Formula & System & Theory & Remark & Potential energy relative to the slab at rest and the projectile at infinity [eV] \\
\hline
pristine tungsten (100) surface & one impact of a neutral 15 eV He atom, incident along the normal, on a line that passes 1.46 Å from W at the top and 1.59 Å from W at the top, slab at 0 K, at the moment of the greatest force on the projectile & DFT (r2SCAN) & not checked against measurements; one trajectory, not a mean & 13.25 \\
clean Si(100) (p(2×2), buckled dimers) & one impact of a neutral 5 eV Cl atom, perpendicular incidence, nominal impact point 0.1 Å from the topmost Si, incidence axis 0.10 Å from Si in the top layer and 1.82 Å from Si 1.4 Å below that layer, Ts = 0 K, evaluated at the projectile's force maximum & RPBE on r²SCAN geometries & not checked against measurements; one trajectory, not a mean & 0.80 \\